First-principles data

crystal & case & functional & remark & kinetic energy of the slab (at 0.4 fs) [eV] & kinetic energy of the slab (at 2.2 fs) [eV] & kinetic energy of the slab (at 4.1 fs) [eV] & kinetic energy of the slab (at 6 fs) [eV] & kinetic energy of the slab (at 8.1 fs) [eV] & kinetic energy of the slab (at 8.6 fs) [eV] \\
\hline
bare W(100) & one impact of a neutral 25 eV He atom, incident along the normal, on a line that passes 0.70 Å from W at the top and 1.57 Å from W 1.5 Å below the top, slab at 0 K, depths below the host's highest atom, negative above it & r²SCAN molecular dynamics & one trajectory, not a mean & 0.00 & 0.00 & 0.00 & 0.00 & 0.07 & 0.17 \\